Simulation summary

Compound  Symmetry  Functional  Result
Ga$_{3}$BN$_{4}$  Cm, No. 8  HSE06 hybrid DFT  calculated smallest direct gap 3.67 eV; crystallographic density D$_{x}$ 5.79 g/cm³; E$_{compound}$ − E$_{competing}$ phases 281 meV atom⁻¹
Ag$_{2}$CdSnSe$_{4}$  Pc, No. 7  HSE06 hybrid DFT  calculated smallest direct gap 0.99 eV